First-principles data

r2SCAN meta-GGA gives Zn-site Hf (Hf(Zn)) in chalcopyrite ZnSiAs2 in I-42d, no. 122 (10% Hf substitution) a net spin moment of the cell of 1.999 μB and a largest spin moment on one atom of 0.808 μB.